DFT results

With DFT-PBEsol, we obtain for substitutional gallium (Ga_Ta) in bcc tantalum metal (remark: this method missed its lab check) a ΔE_f at a hydrostatic volume change ΔV/V_0 = -1.5% of -51 meV, a ΔE_f at a hydrostatic volume change ΔV/V_0 = +1.5% of 45 meV, a ΔE_f at -2% biaxial strain in the (110) plane of -100 meV, a ΔE_f at +2% biaxial strain in the (110) plane of 29 meV, a ΔE^f (σ ∥ [100], ε = -1%) of -14 meV and a ΔE^f (σ ∥ [100], ε = +1%) of 3 meV.

With r²SCAN+rVV10, we obtain for a free-standing (-111) film of 6 cation layers cut from monoclinic (P21/c) ZrO2 (with 2 H2O taken up on each face, doped with 1 Ti for Zr per 44 Å² cell, dopants in the outermost cation layer) (remark: this method missed its lab check) a segregation energy ΔE_seg with respect to the slab's middle layers (negative values favour segregation) of -0.189 eV per Ti.

Calculations on a germanium–magnesium defect pair (Ge_Ga–Mg_Ga) in beta-gallia (charge +1, spin 1/2, on the Ga site with 4 O at a mean 1.84 Å and the Ga site with 6 O at a mean 2.00 Å, about C1 symmetry, nucleus: Ga with 4 O at 1.82 to 1.90 Å, 1.9 Å from the atom with the most spin, the lower in isotropic coupling's size of 2 such) with DD-PBE0 on HSE06 geometries (remark: the isotropic part lacks core polarization) yield a ⁶⁹Ga isotropic hyperfine coupling of -55.7 MHz and a ⁶⁹Ga anisotropic hyperfine parameter b (A∥ = a + 2b) of -0.72 MHz.

With transition-state theory on rev-vdW-DF2//r²SCAN+rVV10, we obtain for the reaction O-Cu(hfac)* + H2O → O-Cu(OH)* + Hhfac (co-reactant's ligand exchange; following O-H* + Cu(hfac)2 → O-Cu(hfac)* + Hhfac; the grafted Cu is bonded to one O of the surface) on OH-terminated α-cristobalite SiO2(101), 4.9 single SiOH/nm² (surface supercell of 1.63 nm²) (remark: r2SCAN+rVV10 missed its lab check on barriers; a higher saddle may lie on the way; the products lie above the transition state) a log10(rate/s⁻¹) per free site from the gas at 1 Torr, 100 °C of -3.9, a log10(rate/s⁻¹) per free site from the gas at 1 Torr, 200 °C of -2.7, a log10(rate/s⁻¹) per free site from the gas at 1 Torr, 300 °C of -1.9, a log10(rate/s⁻¹) per free site from the gas at 1 Torr, 400 °C of -1.4, a log10 of the rate constant in s⁻¹ from the adsorbed state at 100 °C of -2.4 and a log10 of the rate constant in s⁻¹ from the adsorbed state at 200 °C of 0.8.

Calculations on a Ru atom (bonded to 9 Ru at 2.55 to 2.76 Å; in the electrode's outer plane) in a stack of metal-insulator-metal structure with Ru(0001) electrodes and an amorphous Al2O3 dielectric with LAK ΔSCF on r²SCAN geometries (remark: atoms' shifts narrowly missed their lab check; one small model of the interface; the stack has a lower, rebuilt form) yield a shift in Ru 3d core-electron binding energy (CEBE) on going from RuO4 gas (vacuum-level zero) to the solid (Fermi-level zero) of -15.67 eV and a shift in Ru 3d binding energy from its average over the electrode's interior ruthenium atoms of -0.44 eV.

With r²SCAN molecular dynamics, we obtain for the recoil ejection of Br from the surface of surface of amorphous InGaZnO4, initially bare, with 1.7 HBr per nm² added (Br atom 0.52 Å below the topmost atom, with 1 Br-Ga bond to the surface, 4.917 eV recoil along the outward surface normal, 1.16 nm² cell, 0 K, single trajectory) (remark: a learned potential made the glass) a surface-normal KE of Br (t = 16.3 fs) of 4.14 eV, a surface-normal KE of Br (t = 32.8 fs) of 3.12 eV, a surface-normal KE of Br (t = 52.3 fs) of 2.22 eV, a surface-normal KE of Br (t = 76.3 fs) of 1.49 eV, a surface-normal KE of Br (t = 104.8 fs) of 1.03 eV and a surface-normal KE of Br (t = 139.3 fs) of 0.77 eV.

With transition-state theory on PBEsol, we obtain for a zinc adatom on rhodium (111) (remark: the same calculation in r2SCAN+rVV10 missed its lab check on barriers) a jump rate per path along the easiest diffusion direction at 25 °C of 2.5e+10 s⁻¹ and a jump rate per path along the easiest diffusion direction at 100 °C of 5.9e+10 s⁻¹.

With TASK, we obtain for In-on-Si substitutional defect near the amorphous SiO2/amorphous InGaZnO4 heterointerface (a-SiO2 side, 5.5 Å from interface 1, site with 4 O nearest neighbors) (remark: one site in one model; one charge is only metastable; involves a charge at which the stack's own anions bond to each other; the same calculation in HSE06 missed its lab check) a Fermi level above the amorphous InGaZnO4 VBM at which charge states +1 and 0 have equal formation energy of -0.60 eV.

With r²SCAN+rVV10//rev-vdW-DF2, we obtain for the reaction Ir(MeCp)(cod)* + O* → Ir(cyclo[CH2CH2CHCHCH2CHCHCH])(MeCp)* + OH* on Ir(100) (cod: 1,5-cyclooctadiene) (remark: this method puts whole depositions too far uphill; an adsorbate's ring lies on the surface, and has nearly left its metal; close to its periodic image, so may depend on the cell's size) a reaction energy with each species adsorbed separately of -3.95 eV.

With rev-vdW-DF2, we obtain for an ordered monolayer of the phosphonic acid C4H11O3P (R-PO(OH)2 → RPO3H* + ½ H2, R = butyl) on bare Cu(110) (remark: this kind of calculation missed its lab check) a surface coverage that minimizes the energy per molecule (out of 3.19, 3.72 and 4.46) of 4.46 molecules/nm².

Calculations on a Ga atom (neighbours O at 1.82, 1.83 and 1.94 Å; H at 1.60 Å; nearest metal Zn at 2.79 Å; 1.6 Å from the defect) at an O vacancy holding two H (charge 0; as two H on metals; the missing O was bonded to 2 Ga and 2 Zn; nearest metals Ga at 2.2 Å, Ga at 2.4 Å, Zn at 2.5 Å, Zn at 2.6 Å and Ga at 3.6 Å) in amorphous Ga-Zn-O with Ga:Zn = 2:1 with LAK ΔSCF on r²SCAN geometries (remark: not checked against measurements; a learned potential made the glass) yield a Ga 2p BE shift vs. mean Ga BE of the defect-free film of -0.02 eV.

With B2GP-PLYP-D3(BJ)//ωB97X-D3(BJ), we obtain for the gas-phase dissociative electron attachment e⁻ + Pd(NH2)(acac) → Pd(acac)⁻ + NH2 (acac: acetylacetonato) (remark: not checked against measurements) a thermochemical threshold at 0 K of 1.27 eV.

With HSE06 ΔSCF on r²SCAN+rVV10 geometries, we obtain for a surface Al atom (bonded to F and 4 O, and to O of the adsorbate; 1.8 Å below the adsorbate-free surface's top heavy atom) beside intact adsorbed W(CO)6 on F/a-Al2O3 at 7.2 F atoms nm⁻² (adsorbed at an areal density of 0.90/nm²) (remark: its lab check passed, but had no case like this; one small patch, and a learned potential made the glass; the surface is metastable, as it has a lower form; its calibration, in a metal, may not carry over) a BE(Al 2p3/2) relative to E_vac of the surface prior to adsorption (single-line experimental calibration) of 81.93 eV.

Calculations on one impact of a neutral 50 eV Ar atom on adsorbate-free buckled-dimer Si(100)-p(2×2) surface (normal incidence, impact parameter 1.31 Å to Si (0.7 Å below the top) and 0.90 Å to another Si (1.4 Å below the top), slab at 0 K) with r²SCAN molecular dynamics (remark: the slab is thin for this impact; one trajectory, not a mean) yield an end-of-run kinetic energy of the non-escaping atoms at t = 377 fs of 9.43 eV, an increase in potential energy at the end of the 377 fs run of 24.94 eV and an energy extracted by the damping forces emulating the rest of the solid over the whole 377 fs run of 13.47 eV.

Calculations on the band of the bend of CH bonded to two C and Ru (mixed with the C-C stretch of CH bonded to two C and Ru; the 3rd highest in wavenumber of 4 such; 3 modes per cell) at the reacting site after the step O-H* + Ru(EtCp)(dmpd) → O-Ru(EtCp)* + Hdmpd (dmpd = 2,4-dimethylpentadienyl) on hydroxylated m-HfO2(-111) with 2.3 terminal and 2.3 bridging OH groups per nm² (simulation cell of 1.3 nm²) with r²SCAN+rVV10 (remark: such values missed their lab check in r2SCAN+rVV10; the product may have lower forms) yield a lower end of the band's harmonic frequency range of 1019 cm^-1 and a highest harmonic normal-mode frequency within the band of 1068 cm^-1.

With DFT-r2SCAN, we obtain for an In atom (neighbours O at 2.07, 2.09, 2.11, 2.13 and 2.36 Å; nearest metal In at 3.26 Å; 1.96 Å from the defect) at an O vacancy with one H 3.2 Å away (charge 0; as H on metal; the missing O was bonded to 4 In; the metals nearest to the vacant site are In at 1.9 Å, In at 2.0 Å, In at 2.4 Å, In at 3.8 Å and In at 3.8 Å) in amorphous In-Ga-O with In:Ga = 3:1 (remark: not checked against measurements; a learned potential made the glass; it may ionize in a larger cell; this method's Ga and In couplings were 30 to 70% too small in two measured radicals; the isotropic part lacks core polarization; this form is never the stable one in HSE06) a Fermi contact term for ¹¹⁵In of 442 MHz, a ¹¹⁵In HFCC (smallest-magnitude principal component) of 423 MHz, a ¹¹⁵In A-tensor principal value (middle by absolute value) of 427 MHz and a principal value of A(¹¹⁵In) with the largest magnitude of 476 MHz.

With r²SCAN+rVV10 on r²SCAN geometries, we obtain for an interstitial Sc atom in OSG (SiCOH) with two methyl groups per three Si atoms (E_F = E_CBM − E_g/2) (remark: not checked against measurements; the glass is a bond-switching model; a higher charge may be more stable) a preferred charge state of 1 e.

With LAK on r²SCAN geometries, we obtain for an O atom (bonded to 3 In and 1 Zn; 3.43 Å from the defect) at an O vacancy holding one H (charge +1; as H on metal; the missing O was bonded to 3 In; nearest metals In at 2.1 Å, In at 2.2 Å, In at 2.2 Å, In at 3.0 Å and In at 3.5 Å) in amorphous In-Ga-Zn oxide (In:Ga:Zn = 4:1:1) (remark: such values missed their lab check; a learned potential made the glass) a C_Q (e²qQ/h) of ¹⁷O of -2.79 MHz.

Calculations on Si–Si bond cleavage in the silicon cluster model SiHF2-SiH3 by OH⁻ in the presence of N(CH3)4⁺ in aqueous solution (microsolvated by 3 additional H2O, c(preassociated etchant) = 1 mol/L, competing associative path, not the lowest path found) with ωB97M-V/SMD//B3LYP-D4 (remark: this method missed its lab check; rough, as a constrained structure stands in for a saddle) yield a Gibbs free energy barrier at 25 °C (largest rise from the reactants or any preceding minimum) of 52.8 kJ/mol.

With BEEF-vdW on rev-vdW-DF2 geometries, we obtain for an ordered monolayer of the carboxylic acid C13H23F3O2 (R-COOH → RCOO* + ½ H2, R = 12,12,12-trifluorododecyl) on pristine Ni(111) (3.21 × 10¹⁴ molecules/cm², 1 per cell) (remark: this kind of calculation missed its lab check; such changes were mostly too negative) a WF shift vs. uncoated substrate of -0.31 eV.

Calculations on the reaction O-H* + AlMe3 → O-AlMe2* + CH4 (first ligand exchange) on hydroxylated cubic bixbyite Y2O3(111) with 3.1 bridging OH groups per nm² (surface supercell of 1.94 nm²) with r²SCAN+rVV10 yield a new Al-O bond length in the product of 1.88 angstrom.

Calculations on a lanthanum–hydrogen defect pair (La_Ca–H_i) in cubic calcium fluoride (CaF2) [Fm-3m] (0 charge state, point group C4v) with RPBE at r²SCAN's lattice yield a length of the defect's H-La bond of 2.295 angstrom.

Calculations on an O atom (bonded to 3 Ga at 1.84 to 1.96 Å) in amorphous In-Ga-Zn oxide (In:Ga:Zn = 1:4:1) (defect-free, quenched sample 5) with DFT-r2SCAN (remark: such values missed their lab check; a learned potential made the glass) yield a C_Q (e²qQ/h) of ¹⁷O of 4.79 MHz and an EFG asymmetry parameter η of 0.74.

Calculations on the reaction SiF* → F* + Si* on Si-terminated tetragonal WSi2(112) precovered with 4.8 Cl per nm² (1.24 nm² cell) with RPBE//rev-vdW-DF2 (remark: the surface itself rearranges; the layer rearranges into a higher form than its reference, and a lower one may exist) yield a reverse barrier referenced to the products adsorbed separately of 1.14 eV.

With r²SCAN+rVV10, we obtain for Mn_6 adsorbed on the (2×2) O(hcp)/Ru(0001) surface at 0.25 ML O coverage (without surface reaction) (remark: this method missed its lab check; a larger cell may hold a lower, longer shape; rests on an intact structure that is metastable against reacting with the surface; the slab's magnetism may be an artefact) an energy of the non-flat (heaped or upright) geometry referenced to the flat-lying geometry of 0.90 eV.

Calculations on a single Co adatom at a close-packed step of Pd(100) with RPBE (remark: the same calculation in r2SCAN+rVV10 missed its lab check on barriers; the slab's magnetism may be an artefact) yield a terrace hopping barrier, upper terrace of 0.913 eV, an E_a for hopping along the step foot of 0.616 eV, an interlayer hopping barrier E_a, upper step edge → lower terrace of 1.089 eV, a Schwoebel barrier for hopping over the step edge (descent saddle less terrace saddle) of 0.252 eV, an activation energy for step descent via the exchange mechanism, starting at the upper edge of 0.347 eV and a step-edge (Ehrlich–Schwoebel) barrier for interlayer exchange, descent saddle minus terrace saddle of -0.490 eV.

With TASK, we obtain for vacant N site near the junction of Si2N2O with the (001) surface of Si (site with 3 bonded Si neighbours, 0.2 Å into Si from interface 1) (remark: one site in one model; the defect moves or rebonds away from this site; the same calculation in HSE06 missed its lab check) a spacing of the (q/q−1) and (q+1/q) charge transition levels, U_eff = ε(q/q−1) − ε(q+1/q), at q = 0 of 0.15 eV.

Calculations on an N vacancy with added 2 H near the interface of pseudomorphic Al0.25Ga0.75N on GaN(0001) (1.6 Å into the GaN from interface 1, the Ga face, (0001), of GaN against Al0.25Ga0.75N) with DFT-HSE06 (remark: one site in one model; a metastable level; this method missed its lab check) yield an E_t − E_v (0/-1), GaN of 3.16 eV.

With DFT-r2SCAN, we obtain for an O atom (bonded to 3 In and 1 Ga; 3.53 Å from the defect) at interstitial H (charge +1; as a hydroxyl; nearest metals In at 2.4 Å, Ga at 2.4 Å, Ga at 2.5 Å, In at 2.6 Å and In at 3.8 Å) in amorphous In-Ga-O with In:Ga = 1:1 (remark: not checked against measurements; a learned potential made the glass; without the cell's charged background, about 0.2 eV higher per unit of positive charge; with the core hole its sign may differ) an O 1s binding energy shift in the initial-state approximation, relative to the O mean in the pristine film of 0.21 eV and an initial-state chemical shift of the O 1s XPS binding energy from the same atom's defect-free value of 0.42 eV.

With r²SCAN on r²SCAN+rVV10 geometries, we obtain for a C atom (in C4F5; bonded to C and F, and to O of the surface) of reacted hexafluorobutadiene (split into C4F5 (on Mg and O) and F (on Mg)) on clean (100)-oriented MgO surface (adsorbed at an areal density of 0.71/nm²) (remark: other products may be lower) a Q_Bader of C (ground state) of 1.41 e, a q_Bader(C) with the core hole (hole charge included) of 0.26 e and an adsorbate Bader electron gain in the core-hole state (overstates charge transfer) of 0.85.

Calculations on interstitial manganese (Mn_i) in zinc telluride (ZnTe) (best-case growth conditions for incorporation, μ_Mn = -0.28 eV with the elemental standard state as zero) with r²SCAN+rVV10 with HSE06 band edges (remark: a lower state may be missing; the guest may have taken a host atom's site; not checked against measurements) yield a formation energy (charge +1, Fermi level at VBM) of 0.76 eV, a formation energy (charge 0, Fermi level at VBM) of 2.17 eV and a defect formation enthalpy with the Fermi energy at midgap of 1.93 eV.

Calculations on a calcium–hydrogen defect pair (Ca_La–H_i) in rhombohedral lanthanum aluminum oxide [R-3c] (charge 0, C1 symmetry, local vibrational mode: the highest of 3, mainly a stretch of O-H) with DFT-r2SCAN yield a fractional contribution of the defect's hydrogen atom to the kinetic energy of the mode of 0.94, a fractional contribution to the kinetic energy of the mode from one oxygen atom located 0.99 Å from the defect hydrogen of 0.06 and an inclination to the c axis of the motion of the hydrogen atom in the defect of 42 °.